reactant complex of the gas-phase ligand exchange Pt(acac)2 + AlI3 → Pt(acac)I + Al(acac)I2, singlet; acac: acetylacetonate by PBE0-D3(BJ)//ωB97X-D3(BJ) (remark: not checked against measurements) -> enthalpy minus the summed enthalpies of the isolated reactants, all at 298 K -108.8 kJ mol⁻¹
reactant complex of the gas-phase abstraction NbH3Cp2 + NH2 → NbH2Cp2 + NH3, 2S+1 = 2 by ωB97M-V//ωB97X-D3(BJ) (remark: not checked against measurements) -> enthalpy minus the summed enthalpies of the isolated reactants, all at 298 K -14.7 kJ mol⁻¹
reactant complex of the gas-phase ligand exchange Al(CH3CH(CH3)O)(CH3)2 + SiCl(CH3)3 → Al(CH3CH(CH3)O)(CH3)Cl + Si(CH3)4, multiplicity = 1 by PW6B95-D3(BJ)//ωB97X-D3(BJ) (remark: not checked against measurements) -> enthalpy minus the summed enthalpies of the isolated reactants, all at 298 K -39.6 kJ mol⁻¹
the product complex of the gas-phase ligand exchange MoO2(acac)2 + SiH2Cl2 → MoO2(acac)Cl + SiH2ClOC(CH3)(CHC(CH3)(O)), singlet; acac: acetylacetonate by PBE0-D3(BJ)//ωB97X-D3(BJ) (remark: not checked against measurements) -> enthalpy minus the summed enthalpies of the isolated reactants, all at 298 K -34.9 kJ mol⁻¹
intermediate of the gas-phase ligand exchange Ir(Me-amd)(CO)2 + AlCl3 → IrCl(CO)2 + Al(Me-amd)Cl2, singlet, with both the old and the new bonds; Me-amd: N,N'-dimethylacetamidinate by PW6B95-D3(BJ)//ωB97X-D3(BJ) (remark: not checked against measurements) -> enthalpy minus the summed enthalpies of the isolated reactants, all at 298 K -163.9 kJ mol⁻¹
pre-reaction complex of the gas-phase silylation InF3 + SiHCl3 → In(SiCl3)F2 + HF, multiplicity = 1 by ωB97M-V//ωB97X-D3(BJ) (remark: not checked against measurements) -> enthalpy minus the summed enthalpies of the isolated reactants, all at 298 K -48.1 kJ mol⁻¹
Rh(CH3)Cl2···In(CH3)2Cl product complex formed by gas-phase ligand exchange between RhCl3 and In(CH3)3, multiplicity = 1 by PBE0-D3(BJ)//ωB97X-D3(BJ) (remark: not checked against measurements; a ground state's spin is unsure) -> enthalpy minus the summed enthalpies of the isolated reactants, all at 298 K -306.9 kJ mol⁻¹
the product complex of the gas-phase abstraction Co(tmeda)Cl2 + NH2 → Co(CH3N(CH3)CH2CHN(CH3)CH3)Cl2 + NH3, triplet; tmeda: tetramethylethylenediamine by PW6B95-D3(BJ)//ωB97X-D3(BJ) (remark: not checked against measurements; spin-contaminated) -> enthalpy minus the summed enthalpies of the isolated reactants, all at 298 K -132.9 kJ mol⁻¹
intermediate of the gas-phase ligand exchange Mo(CH2CHCH2)Cp(CO)2 + GeH4 → MoHCp(CO)2 + GeH3CH2CHCH2, spin singlet, Mo-C retained and Mo-H formed, other reacting bonds absent by r²SCAN-D4//ωB97X-D3(BJ) (remark: not checked against measurements) -> enthalpy minus the summed enthalpies of the isolated reactants, all at 298 K 89.2 kJ mol⁻¹
the reactant complex of the gas-phase abstraction Sc(Me-amd)3 + CH3 → Sc(CH3NC(CH3)NCH2)(Me-amd)2 + CH4, doublet; Me-amd: N,N'-dimethylacetamidinate by PW6B95-D3(BJ)//ωB97X-D3(BJ) (remark: not checked against measurements) -> enthalpy minus the summed enthalpies of the isolated reactants, all at 298 K -11.7 kJ mol⁻¹
the reactant complex of the gas-phase protolysis SnCl4 + (CH3)2NNH2 → Sn(CH3N(CH3)NH)Cl3 + HCl, singlet by r²SCAN-D4//ωB97X-D3(BJ) (remark: not checked against measurements) -> enthalpy minus the summed enthalpies of the isolated reactants, all at 298 K -83.6 kJ mol⁻¹
prereaction complex for the ligand exchange Hf(CH3O)2(CH3)2(g) + Al(CH3)3(g) → Hf(CH3O)(CH3)3(g) + Al(CH3O)(CH3)2(g), multiplicity = 1 by r²SCAN-D4//ωB97X-D3(BJ) (remark: not checked against measurements) -> enthalpy minus the summed enthalpies of the isolated reactants, all at 298 K -82.9 kJ mol⁻¹